OH⁻-induced splitting of SiF$_{3}$-OSi(OH)$_{3}$ (SiO$_{2}$ model cluster) at its Si–O bond under aqueous conditions, associative alternative to the lowest reaction path identified, at 1 M etchant with 4 more explicit waters
functional: LC-ωPBE-D3(BJ)/SMD//B3LYP-D4
remark: this method missed its lab check; the vibrations don't confirm a saddle
ΔG‡(25 °C, largest rise from reactants or any earlier minimum): 63.6 kJ/mol

splitting of the silicon model compound SiF$_{3}$-SiH$_{2}$SiH$_{3}$ at the Si-Si bond by the F⁻ anion in water, associative alternative to the lowest reaction path identified, at 1 M etchant with 3 more explicit waters
functional: PBE0-D3(BJ)/SMD//B3LYP-D4
remark: this method missed its lab check; rough, as a constrained structure stands in for a saddle
ΔG‡(25 °C, largest rise from reactants or any earlier minimum): 76.7 kJ/mol